{"formula": "C20H25NO4", "sg": "P1", "xc": "r²SCAN + spin-orbit coupling", "VB spin splitting [meV]": 0.00, "conduction-band spin splitting [meV]": 0.00}
{"formula": "NiRh6Zn", "sg": "C2/m", "xc": "r2SCAN", "C46 [GPa]": 0.0}